DFT results

PBEsol gives diffusion of Ta along the Cu(111)–β-Si<sub>3</sub>N<sub>4</sub>(0001) coincidence boundary (9:1 coincidence cell, rotation angle 0°, Si<sub>3</sub>N<sub>4</sub> strained by -0.3% and -0.3%) (remark: the same calculation in r2SCAN missed its lab check; an idealized interface) an activation energy Q for diffusion parallel to [-101], incl. any defect formation of 1.38 eV, an activation energy Q for diffusion parallel to [1-21], incl. any defect formation of 1.38 eV, an activation energy in the easiest direction minus the bulk value of -0.59 eV and a minimum Q<sub>gb</sub> plus segregation energy, relative to lattice diffusion of -1.16 eV. PBEsol predicts that the band of the O-H stretch of weakly hydrogen-bonded OH bonded to two Hf (one mode per cell) at the reacting site before the step O-H* + (O)2HfCl2* → (O)3HfCl* + HCl (earlier: HfCl4 binds at O-H and loses Cl as HCl, then the grafted group loses Cl as HCl to another O-H; one surface proton had also moved) on hydroxylated monoclinic HfO2(001), with 7.6 bridging OH per nm² (1.1 nm² cell) (remark: such values missed their lab check in r2SCAN+rVV10) has a harmonic frequency ω of 3610 1/cm. r2SCAN molecular dynamics predicts that a recoiling N atom in GaN (space group P63mc) (wurtzite structure, bonded to 4 Ga, 192-atom cell at 0 K, kicked about 3° off [000-1], 3° from pointing at a bonded neighbour, on a line that passes 0.1 Å from the Ga atom 1.9 Å ahead, one trajectory after a recoil of 74 eV) (remark: the pseudopotentials are a few % off in the closest collision) has a potential energy relative to the perfect crystal at 2.47 fs of 17.70 eV, a potential energy relative to the perfect crystal at 3.59 fs of 51.18 eV, a potential energy relative to the perfect crystal at 5.45 fs of 33.09 eV, a potential energy relative to the perfect crystal at 8.07 fs of 2.58 eV, a potential energy relative to the perfect crystal at 11.61 fs of 7.02 eV and a potential energy relative to the perfect crystal at 17.51 fs of 11.71 eV. r2SCAN predicts that Si migration by the vacancy mechanism in cubic BAs (space group F-43m) (path: the lowest for long-range travel, on B's site, paired with a vacancy of B, charge -2) (remark: a rival form or path lies close; not checked against measurements) has a migration barrier at a hydrostatic volumetric strain of -1.5% of 3.731 eV, a migration barrier at a hydrostatic volumetric strain of +1.5% of 3.661 eV, a minimum hopping barrier among orientations at ε<sub>biaxial</sub> = -2% in the (001) plane of 3.532 eV, a minimum hopping barrier among orientations at ε<sub>biaxial</sub> = +2% in the (001) plane of 3.433 eV, a diffusion barrier for the most favourable orientation under uniaxial [110] loading, strain -1% of 3.640 eV and a diffusion barrier for the most favourable orientation under uniaxial [110] loading, strain +1% of 3.640 eV. one-shot HSE06 on r2SCAN+rVV10 orbitals and geometries predicts that a slab model of the orthorhombic Pca21 Hf<sub>0.5</sub>Zr<sub>0.5</sub>O<sub>2</sub> (101) surface (free-standing, 8 cation layers) (spontaneous polarization along c, Hf and Zr on alternating atomic planes, 2:1 F-for-O exchange, 2 O replaced per 37 Å² of each surface) (remark: not checked against measurements; it may have no barrier to the lower form; only metastable; the k-mesh can miss a band edge) has an EA (bulk band edge, positive polar face) of 3.70 eV. LAK on r2SCAN geometries predicts that an O atom (bonded to 1 In, 1 Ga and 2 Zn at 1.87 to 2.37 Å) in InGaZnO<sub>4</sub> quenched into the amorphous state at 3 K ps⁻¹ (defect-free, melt-quenched sample 6) (remark: such values missed their lab check; a learned potential made the glass) has a ¹⁷O QCC (C_Q) of 2.80 MHz. r2SCAN on HSE06 geometries predicts that a Hf–vacancy defect pair (Hf<sub>Al</sub>–V<sub>Al</sub>) in wurtzite aluminum nitride (space group P6<sub>3</sub>mc, no. 186) (charge +1, spin 3/2, about Cs symmetry, nucleus: N with 2 Al at 1.84 Å and 1 Hf at 1.96 Å, 3.27 Å from the atom with the most spin) (remark: the ground state is unsure; in a test radical the isotropic part was over 25% off the all-electron value) has an a<sub>iso</sub>(¹⁴N) of 7.76 MHz and a ¹⁴N dipolar HFCC A<sub>dip</sub> (A∥ = A<sub>iso</sub> + 2A_dip) of 2.93 MHz. PBEsol gives grain boundary diffusion of F along the Σ3(112)[1-10] symmetric tilt boundary of fcc Al (remark: the same calculation in r2SCAN missed its lab check) an energy change on segregation from the lowest-energy site in bulk Al (negative if energetically favourable) of -0.49 eV. r2SCAN predicts that an In atom (with a share of the trapped electrons; neighbours O at 2.15, 2.20, 2.33 and 2.34 Å; nearest metal Ga at 2.62 Å; 2.82 Å from the defect) at interstitial H (charge -1; as a hydroxyl; nearest metals Ga at 2.3 Å, Ga at 2.7 Å, Ga at 2.7 Å, Ga at 2.7 Å and In at 2.8 Å) in amorphous In-Ga oxide (In:Ga = 1:5) (remark: a learned potential made the glass; metals trap two of the electrons, and in HSE06 such forms are almost never as stable as charge +1; includes a lasting rearrangement of the glass) has an increase in s-electron count within the atomic sphere relative to the same atom without the defect of 0.21. rev-vdW-DF2 predicts that RuO<sub>4</sub> adsorbate on RuSi(110) in the CsCl structure, terminated by both Ru and Si, carrying 14.4 preadsorbed Si per nm² (lateral cell area: 0.97 nm²) (remark: this method missed its lab check on clean surfaces; the surface itself rearranges; the layer rearranges into a higher form than its reference, and a lower one may exist; it may split as it lands) has an adsorption energy E<sub>ads</sub> (negative = bound) of -7.97 eV and an E<sub>ads</sub> − E<sub>ads</sub>(clean surface), positive if weaker of -3.23 eV. HISS + transition-state theory with r2SCAN prefactors predicts that an O vacancy in amorphous In-Ga-Zn oxide (In:Ga:Zn = 4:1:1) (174-atom sample no. 5) (remark: a learned potential made the glass; not checked against measurements; a lower path may be missing) has a lg(D / cm² s⁻¹) at 100 °C for q = +2 of -20.9, a lg(D / cm² s⁻¹) at 200 °C for q = +2 of -17.0, a lg(D / cm² s⁻¹) at 300 °C for q = +2 of -14.4 and a lg(D / cm² s⁻¹) at 400 °C for q = +2 of -12.6. rev-vdW-DF2 predicts that CH3O adsorbed on Rh(111) precovered with 1.3 hfac per nm² (1.57 nm² cell, hfac: hexafluoroacetylacetonate) (remark: this method missed its lab check on clean surfaces) has an energy of formation from CH<sub>4</sub>(g), H<sub>2</sub>O(g) and H<sub>2</sub>(g) of 0.66 eV. HSE06 ΔSCF on r2SCAN geometries gives a Be–N defect pair (Be<sub>Si</sub>–N<sub>C</sub>) in 4H-silicon carbide (space group P6<sub>3</sub>mc, no. 186) (4H polytype, charge -1, on the Si site with 4 C at 1.89 to 1.90 Å and the C site with 4 Si at 1.88 to 1.90 Å, atom: N with 3 Si at 1.82 Å and 1 Be at 2.09 Å, part of the defect) (remark: such values missed their lab check) a N 1s BE shift referenced to the nitrogen-on-carbon defect with charge +1 of -1.71 eV. HSE06 on r2SCAN geometries gives a Zn atom (bonded to 4 O; 3.59 Å from the defect) at an O vacancy holding two H (charge +2; as one H on metal and a hydroxyl; the missing O was bonded to 2 In and 1 Zn; nearest metals Zn at 1.9 Å, In at 2.0 Å, In at 2.0 Å, In at 3.2 Å and Zn at 3.9 Å) in amorphous In-Zn oxide (In:Zn = 1:2) (remark: such values missed their lab check; a learned potential made the glass) a ⁶⁷Zn quadrupole coupling constant (C_Q) of 37.2 MHz. RPBE//rev-vdW-DF2 predicts that the reaction of gaseous MoI<sub>4</sub> with 12 SiHCl<sub>3</sub>(g) to give solid MoSi<sub>2</sub>, 6 SiCl<sub>4</sub>(g), 4 SiCl<sub>3</sub>I(g) and 6 H<sub>2</sub>(g) (remark: this method missed its lab check, putting depositions too far uphill) has a reaction energy from total electronic energies of -1.53 eV, a ΔG<sub>rxn</sub> (200 °C, each gas at 1 bar) of -2.43 eV, a ΔG<sub>rxn</sub> (300 °C, each gas at 1 bar) of -2.57 eV and a ΔG<sub>rxn</sub> (400 °C, each gas at 1 bar) of -2.71 eV. ωB97M-V//r2SCAN+rVV10 gives the reaction Cu(PMe3)* + PMe3(g) → Cu(PMe3)2* at a top Cu atom (originally bonded to 3 I) on (110)-oriented CuI surface (A = 1.52 nm² per surface cell) (remark: not checked against measurements; includes a rearrangement of the surface) a reaction energy for uptake of the ligand of -0.92 eV. LDA predicts that wurtzite GaN co-doped with Ca (4.17% of cation sites) and Sn (4.17% of cation sites) (zero external stress, random alloy modelled by one Ga<sub>44</sub>Ca<sub>2</sub>Sn<sub>2</sub>N<sub>48</sub> SQS) (remark: not checked against measurements) has a k_t² of 2.2 %. r2SCAN+rVV10 gives La,Nb co-doped antipolar orthorhombic Pbca ZrO<sub>2</sub> with 6.25% La and 6.25% Nb on the cation sites (epitaxial constraint: polar phase (001), biaxial strain -2%, orientation of lowest energy for this phase, 1 SQS, Zr<sub>28</sub>La<sub>2</sub>Nb<sub>2</sub>O<sub>64</sub>) (remark: not checked against measurements) a shortest lattice parameter of the pseudocubic cell of 4.995 Å, an intermediate edge length of the pseudocubic cell of 5.187 Å and a maximum pseudocubic lattice parameter of 5.283 Å. rev-vdW-DF2 predicts that C<sub>2</sub>H<sub>2</sub>* → 2 CH* on Ir(100) (remark: this method missed its lab check) has an intrinsic activation energy of the surface step, from the adsorbed reactant of 1.28 eV and a transition-state energy referenced to the vapor-phase reactant of -2.43 eV. r2SCAN+rVV10//rev-vdW-DF2 gives the reaction CH3CCH* → CH3CC* + H* on Al/Cu-terminated θ-CuAl2(101) (remark: the same calculation in rev-vdW-DF2 missed its lab check) an intrinsic activation energy of the surface step, from the adsorbed reactant of 1.72 eV and a transition-state energy referenced to the vapor-phase reactant of -0.41 eV. HSE06 gives B on Si's site next to B on Si's site in HfSiO4 (space group I41/amd) (charge -1, spin 1/2, about C1 symmetry, nucleus: O with 1 B at 1.44 Å and 2 Hf at 2.13 to 2.21 Å, 2.48 Å from the atom with the most spin) (remark: this charge is never the stable one) a smallest-magnitude principal value of the ¹⁷O hyperfine tensor of 4.07 MHz, a ¹⁷O principal hyperfine coupling constant (middle by magnitude) of 4.22 MHz, a ¹⁷O A-tensor eigenvalue of largest magnitude of -22.1 MHz and a core correction A<sub>1c</sub> to the ¹⁷O Fermi-contact hyperfine coupling of 7.13 MHz. HSE06 on r2SCAN geometries gives an O atom (bonded to 1 In and 2 Ga; 1.53 Å from the defect) at an O vacancy with one H 4.4 Å away (charge +1; as H on metal; the missing O was bonded to 1 In and 2 Ga; the metals nearest to the vacant site are Ga at 2.1 Å, Ga at 2.5 Å, In at 2.7 Å, In at 3.1 Å and Ga at 3.2 Å) in a-In-Ga-O (cation ratio In:Ga = 2:1) (remark: such values missed their lab check; a learned potential made the glass; the sign means little, as η is near 1) a ¹⁷O QCC (C_Q) of -5.18 MHz. r2SCAN predicts that diffusion of the interstitial C along the coincidence interface of NiAl(110) with Si-terminated 3C-SiC(111) (10:14 coincidence cell, rotation angle 10.9°, SiC strained by 1.4% and -0.6%) (remark: this method missed its lab check; an idealized interface) has an activation energy for migration along [001] of 2.21 eV, an activation energy for migration along [1-10] of 1.89 eV, an excess migration barrier over bulk for the easiest direction of 1.46 eV and a migration barrier in the easiest direction minus the bulk's, plus the segregation energy of -0.79 eV. r2SCAN+rVV10 gives the band of the N-C stretch of CH3 bonded to N (mixed with the N-C stretch of CH2 bonded to C and N; C-C stretch of CH3 bonded to C; one mode per cell) at the reacting site after the step N-Hf(NH2)(NEtMe)2* + NH3 → N-Hf(NH2)2(NEtMe)* + HNEtMe (earlier: Hf(NEtMe)4 binds at N-H and loses NEtMe as HNEtMe, then NH3 replaces the grafted group's NEtMe with NH2, releasing HNEtMe) on β-Si<sub>3</sub>N<sub>4</sub>(0001) with surface densities of 6.0 nm⁻² for NH<sub>2</sub> and 6.0 nm⁻² for NH (A<sub>cell</sub> = 1.5 nm²) (remark: such values missed their lab check in r2SCAN+rVV10; the product may have lower forms) a harmonic frequency ω of 1132 1/cm. r2SCAN with a full core hole gives an O atom (neighbours Ga at 1.83 Å (which has 5 O), Zn at 2.09 Å (5 O), In at 2.10 Å (6 O)) in amorphous In-Ga-Zn oxide (In:Ga:Zn = 2:3:1) (defect-free, quenched sample 5, 1 eV broadening, energy scale calibrated to ZnO's measured peak) (remark: such values missed their lab check; a learned potential made the glass) an O K-edge onset energy (σ = 0.25 Mb) of 531.39 eV, an intensity-weighted mean energy of the O K-edge absorption (528–548 eV) of 538.62 eV, a X-ray absorption peak energy E<sub>p</sub> (O K edge, 1st of 4 peaks) of 534.7 eV, an O K-edge NEXAFS peak energy (2nd peak out of 4) of 539.9 eV, an O K-edge photoabsorption peak location (no. 3 of 4) of 541.9 eV and a position of the 4th of 4 absorption peaks at the O K edge of 545.8 eV. HSE06 gives a Fe dopant on a Ti site in rutile titanium dioxide (total magnetic moment 4 μB for q = 0 and 5 μB for q = -1) (remark: depends on the cell's size; the host also self-traps holes; such energies were too low in their lab check) a vertical valence-band-to-defect transition energy, initial charge 0 of 1.96 eV. PBEsol gives H diffusion along the coincidence interface of Mo(110) with β-Si3N4(0001) (matched at 15:2 surface cells, rotated by 19.5°, Si3N4 strained by 3.6% and 1.5%) (remark: the same calculation in r2SCAN missed its lab check; an idealized interface) an activation energy Q for diffusion parallel to [-111], incl. any defect formation of 1.11 eV, an activation energy Q for diffusion parallel to [1-12], incl. any defect formation of 0.83 eV, an activation energy in the easiest direction minus the bulk value of 0.66 eV and a minimum Q<sub>gb</sub> plus segregation energy, relative to lattice diffusion of -0.38 eV. PBEsol at r2SCAN's lattice predicts that an Al–Hf defect pair (Al<sub>La</sub>–Hf<sub>La</sub>) in A-lanthanum oxide (charge +1, C1 but nearly Cs symmetry, local vibrational mode: the 3rd highest of 5) (remark: its lab check passed, but had no case like this) has a harmonic frequency ω of 608 1/cm. HSE06 on r2SCAN geometries predicts that an O atom (neighbours Ga at 1.80 Å (which has 4 O), In at 2.09 Å (5 O), In at 2.17 Å (6 O); 2.52 Å from the defect) at an O vacancy holding one H (charge -1; as H on metal; the missing O was bonded to 1 In and 3 Ga; nearest metals Ga at 1.4 Å, Ga at 2.0 Å, Ga at 2.3 Å, In at 3.1 Å and Ga at 3.3 Å) in a-In-Ga-O (cation ratio In:Ga = 1:2) (remark: such values missed their lab check; a learned potential made the glass; metals trap two of the electrons, and in HSE06 such forms are almost never as stable as charge +1) has a ¹⁷O QCC (C_Q) of 4.67 MHz and an EFG tensor asymmetry of 0.69. optB88-vdW//rev-vdW-DF2 predicts that Ru(acac)3(ads) → Ru(CH<sub>3</sub>C(O)CHC(CH<sub>2</sub>)O)(acac)2(ads) + H(ads) on O-precovered Ru(10-15) (5.9 O/nm²) (1.69 nm² cell, acac: acetylacetonate) (remark: the same calculation in rev-vdW-DF2 missed its lab check on clean surfaces' barriers; the layer rearranges into a higher form than its reference, and a lower one may exist; the search may have missed a lower arrangement of the layer) has an intrinsic activation energy of the surface step, from the adsorbed reactant of 0.62 eV, a transition-state energy referenced to the vapor-phase reactant of -2.83 eV and a transition-state destabilisation relative to the clean surface, both energies referenced to the gas (positive = less stable) of 2.24 eV. harmonic transition-state theory on r2SCAN+rVV10//rev-vdW-DF2 predicts that the surface reaction MoBr<sub>4</sub>_ads → MoBr<sub>3</sub>_ads + Br_ads on Mo(110) with 3.6 × 10¹⁴ cm⁻² of preadsorbed C<sub>2</sub>H<sub>5</sub> (lateral cell area: 1.12 nm²) (remark: the same calculation in rev-vdW-DF2 missed its lab check on clean surfaces' barriers; an adsorbed state may be short-lived; the saddle has no imaginary mode on a rigid slab; an earlier saddle may be higher; may be too fast, as any rise to the separated fragments isn't counted; further bonds break past the saddle) has a base-10 logarithm of the forward reaction rate constant in s⁻¹ at 200 °C of 9.0, a base-10 logarithm of the forward reaction rate constant in s⁻¹ at 300 °C of 9.7 and a base-10 logarithm of the forward reaction rate constant in s⁻¹ at 400 °C of 10.1. optB88-vdW//rev-vdW-DF2 predicts that HI* → H* + I*, Al<sub>3</sub>Sc(111), Al/Sc-terminated, 6.0 I·nm⁻² pre-adsorbed (lateral cell area: 1.16 nm²) (remark: the same calculation in rev-vdW-DF2 missed its lab check on clean surfaces' barriers) has an intrinsic activation energy of the surface step, from the adsorbed reactant of 0.24 eV, an activation barrier for the back reaction starting from separately adsorbed products of 1.37 eV and a transition-state energy referenced to the vapor-phase reactant of -0.06 eV.